When substitutional Co on the Nb site (CoNb) in rhombohedral KNbO3 [R3m, no. 160] (1 in every 7 substituted) is calculated with DD-RSH-CAM (remark: doubtful), the calculated width of the largest electronic gap close to EF is 1.916 eV.